With r2SCAN, we obtain for Ba6Mg7H26 (Immm, No. 71) an a-axis electron effective mass of 0.64 m₀, an electron effective mass along b of 1.2 m₀ and a me*[001] of 1.4 m₀.

With r2SCAN, we obtain for Ca2HgAsP (Cmc21, No. 36) an electron effective mass along b of 0.15 m₀, a me*[001] of 0.22 m₀ and an a-axis electron effective mass of 0.22 m₀.

With r2SCAN+U, we obtain for CsMn(HSO4)(SO4)·2H2O (P1, No. 1) a me* (16° from [1−10]) of 0.50 m₀, a me* (6° from [110]) of 0.52 m₀ and a conduction-band effective mass at 15° from the normal to the (001) plane of 0.53 m₀.

With r2SCAN, we obtain for CaCuO2 (Cmcm, No. 63) a me*[001] of 0.93 m₀ and an electron effective mass along b of 11 m₀.